DFT results

Task: estimate the GGA-PBEsol result for FrCs3CuBr3 [Amm2].
Answer: mean interatomic distance between cesium and its 6 nearest neighbouring atoms 3.608 Å